Computed values

monoclinic HfO2 (P21/c), Ba on Hf's site next to interstitial Cu, charge 0, spin 1/2, about C1 symmetry, nucleus: Hf with 7 O at 2.05 to 2.30 Å, 3.8 Å from the atom with the most spin by HSE06 (remark: hardly checked against measurements for such a metal; the isotropic part lacks core polarization) => isotropic ¹⁷⁷Hf hyperfine coupling a 5.33 MHz, axial ¹⁷⁷Hf hyperfine coupling b (A∥ = a + 2b) 0.99 MHz